First-principles data

| Compound | Symmetry | Case | Theory | Remark | Result |
|---|---|---|---|---|---|
| rhombohedral Hg<sub>3</sub>Zn<sub>2</sub>STe<sub>4</sub> | #160 | - | DFT-r2SCAN | - | energy of formation -0.31 eV per atom |
| double perovskite Sr2AlTaO6 | Fm-3m | +0.5% biaxial strain in the (110) plane | DFT-PBEsol | doubtful | hole mass (harmonic mean over directions) 1.116 m_e |
| Cs2AgAuS2 | Pmma | - | DFT-r2SCAN | doubtful: it includes the strain energy of another functional's geometry | energy relative to the P-6m2 order with 0% unlike pairs 3.055 meV/atom |
| monoclinic Ga<sub>3</sub>Al<sub>3</sub>Sb<sub>2</sub>PAs<sub>3</sub> | #8 | +3% [100] uniaxial strain, lateral dimensions fixed | optB88-vdW | - | calculated smallest direct gap 0.866 eV |